Computed values

[r²SCAN+rVV10] HNMe2 adsorbed on chlorinated rutile TiO2(110), with 2.6 terminal Cl and 2.6 bridging Cl per nm², coverage 0.87 per nm², intact: minimum N-Ti distance between adsorbate N and surface Ti = 2.28 Å, shortest hydrogen bond donated by the adsorbate's N-H group, H···Cl distance = 2.58 Å, largest change in carbon-nitrogen bond length on adsorption = 0.034 Å, largest change in carbon-hydrogen bond length on adsorption = -0.010 Å, largest change in nitrogen-hydrogen bond length on adsorption = 0.010 Å
[RPBE ΔSCF on r²SCAN+rVV10 geometries] clean Co(0001) surface, surface Co atom (bonded to 9 Co, and to B of the adsorbate; level with the adsorbate-free surface's top heavy atom; one of 3 alike) beside reacted BCl3 (split into BCl (on Co) and 2 × Cl (on Co)), coverage 1.19 per nm² (remark: its lab check passed, but had no case like this; its calibration, in a metal, may not carry over; other products may be lower; about the mean of a spin-split line): cobalt 2p3/2 electron binding energy below the Fermi level after calibration against a single experimental peak = 778.19 eV